Simulation summary

crystal & symmetry & theory & result \\
\hline
Na₂CaCeTe₄ & P2/m & r2SCAN+rVV10 & electrons per atom (filled shells, Ce 5d) 2.2; electrons per atom (filled shells, Ce 4f) 1.1; band centre from the valence band top (filled shells, Ce 4f) -0.59 eV; electrons per atom (filled shells, Te 5s) 1.8; band centre from the valence band top (filled shells, Te 5s) -9.78 eV; electrons per atom (filled shells, Te 5p) 4.9 \\
UTe₂Cl₂ & C2/m & r2SCAN+rVV10 & nearest neighbours (U–Cl) 2.71 Å; nearest neighbours (Te–Te) 2.72 Å \\
Ca₄RhAg & C2/c & r2SCAN meta-GGA & elastic constant (C11) 58.7 GPa; elastic constant (C12) 12.8 GPa; elastic constant (C13) 18.4 GPa; elastic constant (C22) 54.9 GPa; elastic constant (C23) 19.4 GPa; elastic constant (C33) 61.7 GPa \\
K₂CdFeO₄ & I-4 & HSE06 hybrid DFT & calculated least direct gap 2.62 eV \\
Ni₆Cu₂N & Fm-3m & r2SCAN meta-GGA & interband ε2 (0.5 eV) 137; interband ε2 (0.75 eV) 53; interband ε2 (1 eV) 35; interband ε2 (1.25 eV) 23; interband ε2 (1.5 eV) 21; interband ε2 (2 eV) 17 \\
Y₄CoZn & C2/c & r2SCAN meta-GGA & states at the Fermi level per eV per atom of its element (Y 4d) 0.77; states at the Fermi level per eV per atom of its element (Co 3d) 0.38; states at the Fermi level per eV per atom of its element (Zn 3d) 0.011 \\
SrCo₂Si & P6₃/mmc & r2SCAN meta-GGA & mean Bader basin volume (Sr) 21.1 Å³; mean Bader basin volume (Co) 17.1 Å³; mean Bader basin volume (Si) 22.4 Å³ \\
BiMn₂Se₄ & Cmcm & r2SCAN meta-GGA & states at the Fermi level per eV per atom of its element (Bi 6s) 0.017; states at the Fermi level per eV per atom of its element (Bi 6p) 0.077; states at the Fermi level per eV per atom of its element (Mn 3d) 0.22; states at the Fermi level per eV per atom of its element (Se 4p) 0.36 \\